Computed values

- clean (111) surface of aluminum, F atom (in F5W; bonded to W; F-W 1.90 Å) of the adsorbed product of the step WF6 → WF5* + F*, at a coverage of 0.91/nm²: r²SCAN on r²SCAN+rVV10 geometries (remark: the product may have lower forms) Bader effective charge of fluorine in the ground state -0.61 e, atoms-in-molecules (AIM) charge on F with the core vacancy present and its charge counted 0.02 e, Bader electrons gained by the adsorbate upon core-hole creation (overestimates the charge transfer) 0.84
- HfO$_{2}$(-111) (monoclinic, hydroxylated, 2.3 terminal OH nm⁻² + 2.3 bridging OH nm⁻²), F atom (bonded to Ta, and to Hf of the surface; F-Ta 2.19 Å, F-surface Hf 2.10 Å) of intact adsorbed TaF5, at a coverage of 0.76/nm²: r²SCAN on r²SCAN+rVV10 geometries (remark: partly dissociated, with a bond stretched by over 18%; a bond of the surface opens) Bader effective charge of fluorine in the ground state -0.75 e, atoms-in-molecules (AIM) charge on F with the core vacancy present and its charge counted -0.02 e, Bader electrons gained by the adsorbate upon core-hole creation (overestimates the charge transfer) 0.24
- F-terminated Si(100)-(2×1) (one F per dimer atom), F atom (in C5H2F6O2; bonded to C; F-C 1.33 Å; one of 3 alike) of reacted hexafluoroacetylacetone (enol) (inserted into a surface Si-Si bond), at a coverage of 0.85/nm²: r²SCAN on r²SCAN+rVV10 geometries (remark: other products may be lower) Bader effective charge of fluorine in the ground state -0.66 e, atoms-in-molecules (AIM) charge on F with the core vacancy present and its charge counted 0.07 e, Bader electrons gained by the adsorbate upon core-hole creation (overestimates the charge transfer) 0.15, full span of initial-state F 1s XPS shifts within the set of like atoms (highest − lowest) 0.24 eV
- rhombohedral LaAlO3 (R-3c), F on O's site next to a vacancy of Al, charge -2, atom: F with 1 Al at 1.87 Å and 4 La at 2.53 to 2.78 Å, part of the defect: r2SCAN ground-state partial charge on fluorine from Bader analysis -0.86 e
- rutile TiO2 (P42/mnm), Al on Ti's site next to F on O's site, charge 0, atom: F with 1 Al at 1.91 Å, 2 Ti at 2.16 to 2.18 Å and 1 O at 2.47 Å, part of the defect: r2SCAN ground-state partial charge on fluorine from Bader analysis -0.84 e
- Ni$_{2}$Al$_{3}$ intermetallic (P-3m1, #164), F in an interstitial position, stablest site, F surrounded by 2 Al atoms, host Ni shifted off lattice sites: r2SCAN q$_{Bader}$(F) -1.00 e, fluorine atomic volume V from Bader partitioning 11.9 Å³
- Ge(100)-(2×1), with one OH and one H on each dimer, and every OH on the same side of the row, F atom (in F5W; bonded to W; accepting an H bond from O; one of 4 alike) of the adsorbed product of the step O-H* + WF6 → O-WF5* + HF, coverage 0.78 per nm²: r²SCAN on r²SCAN+rVV10 geometries (remark: the product may have lower forms; less sure, as electrons probably drifted into a level that the hole pulls down) atoms-in-molecules (AIM) charge on F with the core vacancy present and its charge counted 0.04 e, Bader electrons gained by the adsorbate upon core-hole creation (overestimates the charge transfer) 0.37
- tantalum aluminum carbide (Ta$_{2}$AlC) (P6$_{3}$/mmc, #194), F$_{i}$ migration, (001) in-plane diffusion, highest-lying saddle configuration, fluorine neighboured by 2 Al and 1 Ta: r2SCAN q$_{Bader}$(F) -1.05 e, fluorine atomic volume V from Bader partitioning 9.7 Å³